First-principles data

With r2SCAN shifted to the HSE06 gap, we obtain for KAc2AlO5 [I4/mcm, #140] a direct absorption onset at α = 1 μm⁻¹ of 5.60 eV, a calculated E_onset − Eg of 0.20 eV, a direct absorption onset at α = 10 μm⁻¹ of 6.45 eV, a direct absorption coefficient at 589 nm of 0.00 per μm and an ideal solar cell efficiency η (thickness L = 0.5 μm, direct absorption) of 0.0 %.

Calculations on CoIn5 [I4/mcm, #140] with r2SCAN yield a magnetization M of 0.00 μB per atom.

With r2SCAN+rVV10, we obtain for Sn-119 Mossbauer data on C8H19N3O2SSn2 [P-1, #2] a mean IS (vs. CaSnO3 or SnO2) of 1.08 mm/s.

Calculations on Pt3Ge [Imma, #74] with r2SCAN yield a Vzz(Ge) of -5.05 ×10²¹ V/m², a Ge quadrupolar asymmetry parameter ηQ of 0.78, a modulus of the germanium nuclear quadrupole coupling e²Qq/h of 23.9 MHz and a highest pure quadrupole resonance frequency of germanium of 3.79 MHz.

With r2SCAN+rVV10, we obtain for CH6MnN10 [P21/c, #14] a minimum N–H interatomic distance of 1.03 Å, a minimum C–H interatomic distance of 1.09 Å, a shortest N–N distance of 1.17 Å and a minimum Mn–N interatomic distance of 2.14 Å.

Calculations on PtInF6 [P-1] with r2SCAN yield a mean Bader basin volume V_Bader of Pt of 14.6 Å^3, a mean Bader basin volume V_Bader of In of 11.3 Å^3 and a mean Bader basin volume V_Bader of F of 14.2 Å^3.

With r2SCAN, we obtain for BaMgPtAl [R3m, #160] a worst-axis resistivity scaling figure of merit ρ0 × λ of 191 ×10⁻¹⁶ Ω m².

With r2SCAN, we obtain for Mg3Pt [P63cm, #185] (remark: metallic, and in good metals electrons carry most of the heat) a bulk modulus divided by modulus of rigidity of 2.69, a speed of sound (longitudinal) of 4.37 km/s, a transverse acoustic velocity of 2.18 km/s, an average speed of sound of 2.44 km/s, a Debye characteristic temperature of 274 K and a glass limit of κ_lat of 0.69 W/mK.

With r2SCAN, we obtain for CaMg2Ag2Sn2 [R-3m, #166] a modulus of the magnesium nuclear quadrupole coupling e²Qq/h of 1.59 MHz, a highest pure quadrupole resonance frequency of magnesium of 0.477 MHz, a Vzz(Ag) of 6.85 ×10²¹ V/m² and an Ag quadrupolar asymmetry parameter ηQ of 0.00.

Calculations on LaIrCuSi2 [I-4m2] with r2SCAN yield a formation enthalpy of -0.78 eV atom⁻¹.

With r2SCAN, we obtain for BaCd2(AsO4)2 [R-3, #148] an average volume per atom of 14.1 A^3/atom.

Calculations on Ca4O3F2 [C2/m] with r2SCAN yield a mh* (∥ b) of 1.3 m₀ and a mh* (∥ a) of 2.8 m₀.

With r2SCAN+U+rVV10, we obtain for KLiFeCl5 [C2/c] an E above hull of 51 meV atom⁻¹ and a ρ of 2.25 g/cc.

Calculations on ScCoIr2B2 [Cmmm, #65] with r2SCAN yield an elastic tensor component C44 of 162 GPa, an elastic tensor component C55 of 141 GPa and an elastic tensor component C66 of 154 GPa.

Calculations on CrCoIr6 [P-6m2, #187] with r2SCAN yield a bulk elastic modulus of 311 GPa.

Calculations on C3H7FeN2O2S [P-1, #2] with r2SCAN+rVV10 yield an E above hull of 386 meV atom⁻¹, a cohesive energy (E_coh) of 4.14 eV atom⁻¹ and a ρ of 1.89 g/cc.